HSE06 gives trigonal In₃Pd₂ (P-3m1) (uniaxial strain ε = +2.4% along [0001]) (remark: doubtful) an energy relative to the unstrained cell of 4.506 meV/atom. PBEsol gives β-Al₂O₅Ti (Cmcm) (uniaxial strain ε = -2.4% along [010]) an energy relative to the unstrained cell of 5.130 meV/atom and a uniaxial stress, positive in tension of -6.723 GPa.